Compound & Symmetry & Functional & Result \\
\hline
BaBi3Fe3O12Ti & R3 & r²SCAN+U & mean atomic volume 13 Å³ per atom \\
LaO9Sb3 & Cmcm & BSE on r²SCAN & O K-edge XLD 2.48 Mb; energy of the first O K-edge peak below the conduction band minimum (BSE) -0.2 eV \\